Calculations on the reaction Si-O + HF → Si-F + H-O of one molecule with one Si-O bond in glassy Si4O5N2 (one representative site, d(Si–O) = 1.61 Å, ∠Si–O–Si = 167°, attacked Si bound to 2 O + 2 N, leaving O to 2 Si) with PBE0-D3(BJ) on r2SCAN+rVV10 geometries (remark: barely checked against measurements; a learned potential made the glass; other bonds change too; probably about 0.2 eV too low, to judge by coupled cluster on molecules; a higher saddle may lie on the way) yield a transition-state energy (relative to the free gas and the empty glass) of 1.19 eV and an activation barrier (from the molecule's lowest state beside the bond) of 1.48 eV.
With r2SCAN on r2SCAN+rVV10 geometries, we obtain for the reaction Ti-O + H2O → Ti-OH + H-O of one molecule with one Ti-O bond in amorphous TiO2 (at one 1.92 Å bond picked for a low transition state, with the attacked Ti bonded to 5 O, and the leaving O to 3 Ti at angles of 105° and 114° to the bond) (remark: barely checked against measurements; a learned potential made the glass; other bonds change too; probably about 0.2 eV too low, to judge by coupled cluster on molecules; the search is unsure in glasses with a metal; the attacked bond doesn't fully break) a transition-state energy (relative to the free gas and the empty glass) of -0.17 eV and an activation barrier (from the molecule's lowest state beside the bond) of 0.58 eV.